{"formula": "bare Mo(110)", "case": "Br atom (bonded to 3 Mo of the surface) of reacted HBr (split into Br (on Mo) and H (on Mo)), coverage 0.89 per nm²", "xc": "PBEsol ΔSCF on r2SCAN+rVV10 geometries", "remark": "other products may be lower", "binding energy E_b of the bromine 3d5/2 level with respect to the Fermi energy after calibration to one experimental line [eV]": 69.75}
{"formula": "(0001)-oriented α-Al2O3 with its surface hydroxylated to 15.3 bridging OH per nm²", "case": "Br atom (bonded to Zr; accepting 2 H bonds from O; one of 4 alike) of intact adsorbed ZrBr4, coverage 0.73 × 10¹⁴ cm⁻²", "xc": "PBEsol ΔSCF on r2SCAN+rVV10 geometries", "remark": "its lab check passed, but had no case like this", "Br 3d5/2 core ionization energy (relative to the vacuum level of the surface with no adsorbate, calibrated using one experimental peak) [eV]": 72.47}